DFT results

WC predicts that Hf4CN3 (Pm-3m) (remark: doubtful: it includes the strain energy of another functional's geometry) has an energy of mixing from HfN and HfC in the Fm-3m structure of -46.15 meV/atom.